Simulation summary

| Compound | Space group | Case | Theory | Remark | Result | expt. |
|---|---|---|---|---|---|---|
| NbMnI6 | P-31m | - | LDA | - | largest spin moment on one atom 3.900 μB | - |
| MnAu | Pm-3m | in the unit cell of VMn | PBEsol | - | largest spin moment on one atom 2.878 μB; Drude plasma energy (mean over directions) 6.947 eV; resistivity times mean free path, ρλ (mean over directions) 4.952 10⁻¹⁶ Ω m² | unstrained MnAu (distorted CsCl type, P4/mmm): ordered moment 3.5 μB (for Mn) |
| CaCrCl5 | C2/c | spins ferromagnetic | PBEsol | - | largest spin moment on one atom 2.659 μB | - |
| Ni6Ca4SO16 | Fmm2 | - | PBE+U | - | largest spin moment on one atom 2.080 μB | - |
| IrBiBa2O6 | Fm-3m | - | AM05 | - | largest spin moment on one atom 0.001 μB | - |
| ilmenite-type MnSnO3 | - | - | PBEsol+U | - | largest spin moment on one atom 4.591 μB | - |
| H12CuSnN2O6 | P-1 | -1.5% biaxial strain in the (100) plane | rev-vdW-DF2 | - | largest spin moment on one atom 0.579 μB; energy relative to the unstrained cell 1.406 meV/atom; mean in-plane stress, positive in tension -1.495 GPa | - |
| Mn2SnS4 | Cmmm | -2.4% biaxial strain in the (001) plane | WC | - | largest spin moment on one atom 4.179 μB | - |
| Ga8Pd7Co8Hf6 | R3m | - | PBE | - | largest spin moment on one atom 0.890 μB | - |
| Nb2Mn4O9 | P-3c1 | - | r2SCAN | - | largest spin moment on one atom 4.490 μB | ordered moment 5 μB (ordered corundum, for Mn) |
| CoMgO2 | P3m1 | - | vdW-DF-cx | not the ground state | largest spin moment on one atom 2.525 μB | - |
| VScSr3O6 | C2/c | - | r2SCAN | - | largest spin moment on one atom 1.730 μB | - |